First-principles data

Within r²SCAN, monoclinic Ni$_{3}$Mo$_{2}$N$_{4}$ (nickel molybdenum nitride) [Pc] is found to have a density of 7.14 g/cm³, an energy above competing phases of 68 meV/atom, a cohesive energy of 5.16 eV/atom and a states at Fermi level of 0.25 per eV per atom.

triclinic NiS$_{5}$Si$_{2}$ [P$\bar{1}$] was studied in r2SCAN+rVV10, where its density equals 2.88 g/cm³, its energy above competing phases equals 100 meV/atom, its cohesive energy equals 4.34 eV/atom and its states at Fermi level equals 0.14 per eV per atom.

Within r2SCAN+rVV10, monoclinic GeS$_{6}$Ti$_{2}$Zn [Pm] is found to have a density of 3.53 g/cm³, an energy above competing phases of 52 meV/atom, a cohesive energy of 4.52 eV/atom and a states at Fermi level of 0.16 per eV per atom.

tetragonal AlCrMoRu$_{4}$Zn [P4/mmm] was studied in PBEsol, where its density equals 10.01 g/cm³, its energy above competing phases equals 61 meV/atom and its states at Fermi level equals 0.68 per eV per atom.

Within r2SCAN+rVV10, tetragonal intermetallic V$_{4}$Pd [I4/m] is found to have a density of 7.70 g/cm³, an energy above competing phases of 15 meV/atom, a cohesive energy of 4.96 eV/atom and a states at Fermi level of 1.00 per eV per atom.

Within r2SCAN+rVV10, tetragonal Cu$_{5}$FTe$_{2}$ [P4/mmm] is found to have a density of 8.01 g/cm³, an energy above competing phases of 148 meV/atom, a cohesive energy of 3.57 eV/atom and a states at Fermi level of 0.29 per eV per atom.

infinite-layer CaCuO$_{2}$ was studied in r2SCAN+U, where its density equals 4.82 g/cm³.

Within r²SCAN, chalcopyrite InAlAs2 [I-42d] is found to have a density of 4.76 g/cm³, an energy above competing phases of 2 meV/atom and a cohesive energy of 3.44 eV/atom.

Within r²SCAN, rhombohedral Fe$_{2}$MoO$_{6}$ (iron molybdenum oxide) [R3m] is found to have a density of 4.14 g/cm³, an energy above competing phases of 99 meV/atom and a cohesive energy of 5.32 eV/atom.

trigonal intermetallic Fe$_{5}$Sn [P$\bar{3}$m1] was studied in r²SCAN, where its density equals 8.38 g/cm³, its energy above competing phases equals 49 meV/atom, its cohesive energy equals 4.38 eV/atom and its states at Fermi level equals 0.56 per eV per atom.

cubic intermetallic Mn$_{4}$Be [Pm$\bar{3}$m] was studied in r²SCAN, where its density equals 5.20 g/cm³, its energy above competing phases equals 483 meV/atom, its cohesive energy equals 2.93 eV/atom and its states at Fermi level equals 0.82 per eV per atom.

Within r2SCAN+rVV10, CuNiFeS4 [C2/m] is found to have a density of 4.21 g/cm³, a cohesive energy of 4.16 eV/atom and a states at Fermi level of 0.347 per eV per atom.

triclinic C$_{2}$FIn$_{3}$ [P1] was studied in r²SCAN, where its density equals 5.33 g/cm³, its cohesive energy equals 4.46 eV/atom and its states at Fermi level equals 0.167 per eV per atom.

Within r²SCAN, tetragonal In$_{5}$Ge$_{3}$ (indium germanide) [I4/mmm] is found to have a density of 6.46 g/cm³, an energy above competing phases of 139 meV/atom, a cohesive energy of 2.82 eV/atom and a states at Fermi level of 0.44 per eV per atom.

Within r²SCAN, Co3In [Pm-3m] is found to have a density of 9.06 g/cm³, an energy above competing phases of 211 meV/atom, a cohesive energy of 3.94 eV/atom and a states at Fermi level of 0.41 per eV per atom.

Within r2SCAN+rVV10, trigonal Ga$_{3}$Te$_{2}$ (gallium telluride) [P3m1] is found to have a density of 5.37 g/cm³, an energy above competing phases of 77 meV/atom, a cohesive energy of 3.08 eV/atom and a states at Fermi level of 0.17 per eV per atom.

trigonal Cd$_{4}$Nb$_{2}$O$_{9}$ (cadmium niobium oxide) [P$\bar{3}$c1] was studied in r²SCAN, where its density equals 6.64 g/cm³, its energy above competing phases equals -4 meV/atom and its cohesive energy equals 4.92 eV/atom.

CaMo3P [P-3m1] was studied in r²SCAN, where its density equals 6.28 g/cm³, its energy above competing phases equals 71 meV/atom, its cohesive energy equals 4.94 eV/atom and its states at Fermi level equals 0.40 per eV per atom.

triclinic Br$_{5}$GdLuRuY$_{2}$ [P1] was studied in r2SCAN+U, where its density equals 5.67 g/cm³ and its energy above competing phases equals 23 meV/atom.

BaC8 [Cmmm] (no spin) was studied in r²SCAN, where its density equals 3.47 g/cm³, its cohesive energy equals 7.09 eV/atom and its states at Fermi level equals 0.199 per eV per atom.

Within rev-vdW-DF2, cubic CF$_{12}$Si$_{4}$ [I23] is found to have a density of 2.21 g/cm³.

Within r²SCAN, orthorhombic MgScZrN$_{3}$ (magnesium scandium zirconium nitride) [Imm2] is found to have a density of 4.91 g/cm³, an energy above competing phases of 2 meV/atom and a cohesive energy of 6.10 eV/atom.

Within r²SCAN, monoclinic Pt$_{3}$C (platinum carbide) [C2/m] is found to have a density of 17.53 g/cm³, an energy above competing phases of 63 meV/atom, a cohesive energy of 6.10 eV/atom and a states at Fermi level of 1.29 per eV per atom.

Within r2SCAN+rVV10, hexagonal magnesium telluride [P6$_{3}$/mmc] is found to have a density of 4.85 g/cm³, an energy above competing phases of 27 meV/atom and a cohesive energy of 3.16 eV/atom. As measured, MgTe (hexagonal, P63mc) has a density of 3.86 g/cm³. As measured, MgTe (phase not stated) has a cohesive energy of 2.86 eV per atom (heats of formation).

monoclinic FeIn$_{2}$Se$_{6}$Si [C2] was studied in r2SCAN+rVV10, where its density equals 4.96 g/cm³, its energy above competing phases equals 31 meV/atom and its cohesive energy equals 3.66 eV/atom.

hexagonal NbVS$_{3}$ (niobium vanadium sulfide) [P$\bar{6}$m2] was studied in r2SCAN+rVV10, where its density equals 4.74 g/cm³, its energy above competing phases equals 179 meV/atom, its cohesive energy equals 5.38 eV/atom and its states at Fermi level equals 0.28 per eV per atom.

hexagonal Zr$_{2}$SnS$_{6}$ (zirconium tin sulfide) [P6$_{3}$/mmc] was studied in r2SCAN+rVV10, where its density equals 3.88 g/cm³, its energy above competing phases equals 117 meV/atom and its cohesive energy equals 5.02 eV/atom.

Within r²SCAN, tetragonal intermetallic Fe$_{2}$Pd$_{2}$Pt [I4/mmm] is found to have a density of 12.28 g/cm³, an energy above competing phases of 2 meV/atom, a cohesive energy of 4.86 eV/atom and a states at Fermi level of 0.58 per eV per atom.

monoclinic TiPt$_{3}$Sb$_{5}$ (titanium platinum antimonide) [C2/m] was studied in r2SCAN+rVV10, where its density equals 10.36 g/cm³, its energy above competing phases equals 190 meV/atom, its cohesive energy equals 4.59 eV/atom and its states at Fermi level equals 0.36 per eV per atom.

Within r²SCAN, Rh2MnSi [Fm-3m] is found to have a density of 9.12 g/cm³, an energy above competing phases of -16 meV/atom, a cohesive energy of 5.44 eV/atom and a states at Fermi level of 0.27 per eV per atom.

Within r2SCAN+rVV10, rhombohedral CoAuSe$_{2}$ (cobalt gold selenide) [R$\bar{3}$m] is found to have a density of 8.86 g/cm³, a cohesive energy of 3.80 eV/atom and a states at Fermi level of 0.068 per eV per atom.

trigonal PoTe$_{3}$Tl$_{2}$ [P$\bar{3}$m1] was studied in r2SCAN+rVV10, where its density equals 8.05 g/cm³, its energy above competing phases equals 1 meV/atom, its cohesive energy equals 2.63 eV/atom and its states at Fermi level equals 0.07 per eV per atom.